Simulation summary

compound & space group & theory & bulk modulus B [GPa] \\
\hline
NaLiZnSnS4 & I-4 & r2SCAN+rVV10 & 45 \\
Ba2CaMoO6 & Fm-3m & r²SCAN & 123 \\
In3BiSe & P21/m & r2SCAN+rVV10 & 28 \\
Ga2 Hf3 Os4 & I4/mmm, #139 & r²SCAN & 229 \\